Simulation summary

Task: estimate the r2SCAN result for tetragonal O5 Ru1 Sr3 (space group P4/mbm, tetragonal).
Answer: E<sub>form</sub> -2.48 eV per atom

Task: estimate the r2SCAN result for orthorhombic O1 Rh1 Y3 (space group Pnma, orthorhombic).
Answer: E<sub>form</sub> -1.67 eV per atom